Simulation summary

Within r2SCAN meta-GGA, a Ga atom (bonded to 5 O; 3.75 Å from the defect) at interstitial H (charge -1; as a hydroxyl; nearest metals Zn at 2.6 Å, Zn at 2.6 Å, Zn at 2.6 Å, Zn at 2.7 Å and Zn at 2.7 Å) in amorphous Ga-Zn oxide (Ga:Zn = 2:1) (remark: such values missed their lab check; a learned potential made the glass; metals trap two of the electrons, and in HSE06 such forms are almost never as stable as charge +1; includes a lasting rearrangement of the glass) is found to have a ⁷¹Ga QCC (C_Q) of -14.7 MHz and an EFG tensor asymmetry of 0.35.
A Ga atom (bonded to 4 O at 1.79 to 1.98 Å) in amorphous InGaZnO4 cooled from the melt at 3 K/ps (defect-free, quenched sample 4) was studied in HSE06 on r2SCAN geometries (remark: such values missed their lab check; a learned potential made the glass), where its ⁷¹Ga QCC (C_Q) equals 35.9 MHz.
Within r2SCAN meta-GGA, a Ga atom (bonded to 4 O; 2.84 Å from the defect) at an O vacancy holding two H (charge 0; as two H on metals; the missing O was bonded to 2 In and 1 Zn; nearest metals In at 2.0 Å, Zn at 2.3 Å, In at 2.4 Å, Ga at 2.8 Å and Ga at 3.4 Å) in amorphous In-Ga-Zn-O (In:Ga:Zn = 3:2:1) (remark: such values missed their lab check; a learned potential made the glass) is found to have a ⁷¹Ga QCC (C_Q) of -17.8 MHz and an EFG tensor asymmetry of 0.34.
Within HSE06 on r2SCAN geometries, a Ga atom (bonded to 4 O; 3.45 Å from the defect) at an O vacancy holding two H (charge 0; as two H on metals; the missing O was bonded to 4 Zn; nearest metals Zn at 1.7 Å, Zn at 1.8 Å, Zn at 2.8 Å, Zn at 2.9 Å and Zn at 3.7 Å) in amorphous GaZnO_x (Ga/Zn = 1/5) (remark: such values missed their lab check; a learned potential made the glass) is found to have a ⁷¹Ga QCC (C_Q) of -23.0 MHz.
Within LAK on r2SCAN geometries, a Ga atom (neighbours O at 1.88, 1.92, 1.93 and 2.32 Å; H at 1.53 Å; nearest metal Ga at 3.08 Å; 1.53 Å from the defect) at an O vacancy holding one H (charge -1; as H on metal; the missing O was bonded to 1 In and 2 Ga; nearest metals Ga at 1.7 Å, In at 1.8 Å, Ga at 2.3 Å, Ga at 3.2 Å and Ga at 3.3 Å) in amorphous In-Ga-Zn-O (In:Ga:Zn = 1:4:1) (remark: such values missed their lab check; a learned potential made the glass; metals trap two of the electrons, and in HSE06 such forms are almost never as stable as charge +1) is found to have a ⁷¹Ga QCC (C_Q) of -25.6 MHz and an EFG tensor asymmetry of 0.75.
A Ga atom (bonded to 4 O; 3.79 Å from the defect) at an O vacancy holding one H (charge +1; as H on metal; the missing O was bonded to 1 In and 2 Ga; nearest metals Ga at 1.8 Å, In at 2.2 Å, Ga at 2.3 Å, Ga at 3.4 Å and Ga at 3.7 Å) in amorphous In-Ga oxide (In:Ga = 1:5) was studied in r2SCAN meta-GGA (remark: such values missed their lab check; a learned potential made the glass), where its ⁷¹Ga QCC (C_Q) equals -21.8 MHz and its EFG tensor asymmetry equals 0.76.
Within r2SCAN meta-GGA, a Ga atom (bonded to 5 O; 3.18 Å from the defect) at interstitial H (charge +1; as a hydroxyl; nearest metals Ga at 2.4 Å, In at 2.6 Å, In at 2.6 Å, In at 2.9 Å and Ga at 3.2 Å) in amorphous In-Ga-Zn oxide (In:Ga:Zn = 4:1:1) (remark: such values missed their lab check; a learned potential made the glass) is found to have a ⁷¹Ga QCC (C_Q) of -10.4 MHz and an EFG tensor asymmetry of 0.39.
A Ga atom (neighbours O at 1.85, 1.86, 1.86 and 1.90 Å; nearest metal Ga at 2.93 Å; 2.84 Å from the defect) at interstitial H (charge +1; as a hydroxyl; nearest metals Zn at 2.5 Å, Zn at 2.7 Å, Zn at 2.8 Å, Ga at 2.8 Å and Ga at 3.1 Å) in amorphous GaZnO_x (Ga/Zn = 1/2) was studied in HSE06 on r2SCAN geometries (remark: such values missed their lab check; a learned potential made the glass; includes a lasting rearrangement of the glass), where its ⁷¹Ga QCC (C_Q) equals -10.0 MHz and its EFG tensor asymmetry equals 0.81.